Calculated properties

Au8Ni (I4/mmm) by PET-OMat-S (machine-learned potential) → shear modulus (Hill average) 13.43 GPa, Young's modulus (Hill average) 39.04 GPa, elastic constant C11 151.6 GPa, elastic constant C12 125.7 GPa, elastic constant C13 138.1 GPa, elastic constant C33 147.4 GPa
Sc2Ge2Se7 (C2/m) by MACE-MPA-0 (machine-learned potential) → shear modulus (Hill average) 13.07 GPa, Young's modulus (Hill average) 35.32 GPa, Poisson's ratio (Hill average) 0.350, longitudinal speed of sound in a polycrystal 3.684 km/s, transverse speed of sound in a polycrystal 1.767 km/s, elastic Debye temperature 193.9 K
Al2Ni4TiSc (P4/mmm) by MACE-MPA-0 (machine-learned potential) → shear modulus (Hill average) 53.41 GPa, Young's modulus (Hill average) 142.1 GPa, elastic constant C11 234.5 GPa, elastic constant C12 70.73 GPa, elastic constant C13 118.9 GPa, elastic constant C33 171.1 GPa
BaMg6Al2 (P4/mmm) by PET-OMat-S (machine-learned potential) → shear modulus (Hill average) 20.87 GPa, Young's modulus (Hill average) 52.33 GPa, elastic constant C11 68.94 GPa, elastic constant C12 11.33 GPa, elastic constant C13 29.99 GPa, elastic constant C33 40.69 GPa
Ir2CuZn5 (I4/mmm) by MACE-MPA-0 (machine-learned potential) → shear modulus (Hill average) 57.86 GPa, Young's modulus (Hill average) 154.8 GPa, elastic constant C11 245.9 GPa, elastic constant C12 90.56 GPa, elastic constant C13 140.6 GPa, elastic constant C33 194.8 GPa
InScS2 (P63/mmc) by PBEsol → shear modulus (Hill average) 33.39 GPa, Young's modulus (Hill average) 83.14 GPa, elastic constant C11 96.17 GPa, elastic constant C12 29.16 GPa, elastic constant C13 30.59 GPa
ScIrSn (F-43m) by MACE-MPA-0 (machine-learned potential) → shear modulus (Hill average) 28.76 GPa, Young's modulus (Hill average) 78.50 GPa, elastic constant C11 129.8 GPa, elastic constant C12 80.36 GPa, elastic constant C44 31.81 GPa, Poisson's ratio (Hill average) 0.365
yttrium trialuminide (R-3m) by PET-OMAD-S (machine-learned potential) → shear modulus (Hill average) 61.17 GPa, Young's modulus (Hill average) 146.1 GPa, elastic constant C11 154.9 GPa, elastic constant C12 41.94 GPa, elastic constant C44 64.51 GPa, Poisson's ratio (Hill average) 0.194